{"formula": "In₃WTe₂", "sg": "I4/mmm, tetragonal", "xc": "DFT (PBEsol)", "density [g cm⁻³]": 7.964, "mean nearest-neighbor separation [Å]": 2.831, "unit cell dimension a [Å]": 3.755, "unit cell dimension c [Å]": 23.17, "average W-site bond length (6 nearest neighbors) [Å]": 2.695}
{"formula": "ScZrCdZn", "sg": "P4mm, tetragonal", "xc": "DFT (r2SCAN)", "density [g cm⁻³]": 6.530, "mean nearest-neighbor separation [Å]": 2.910, "unit cell dimension a [Å]": 3.320, "unit cell dimension c [Å]": 7.245, "average Cd-site bond length (14 nearest neighbors) [Å]": 3.212}
{"formula": "La₂AuSi", "sg": "Pmmm, orthorhombic", "xc": "DFT (r2SCAN)", "density [g cm⁻³]": 7.999, "mean nearest-neighbor separation [Å]": 3.215, "unit cell dimension a [Å]": 3.548, "unit-cell parameter b [Å]": 3.920, "unit cell dimension c [Å]": 7.505, "average Au-site bond length (14 nearest neighbors) [Å]": 3.487}
{"formula": "In₂Al₅Sb₇", "sg": "I4̄m2, tetragonal", "xc": "DFT (r2SCAN)", "density [g cm⁻³]": 4.657, "mean nearest-neighbor separation [Å]": 2.702, "unit cell dimension a [Å]": 4.442, "unit cell dimension c [Å]": 43.97, "average Sb-site bond length (4 nearest neighbors) [Å]": 2.721}